Computed values

formula & space group & theory & mixing enthalpy with respect to Cm Al₂Ga₂STe₅ and Cm Al₂Ga₂SeTe₅ [meV/atom] \\
\hline
ordered AlGaSe₀.₂₅S₀.₂₅Te₂.₅ & P1 & r²SCAN & -0.316 \\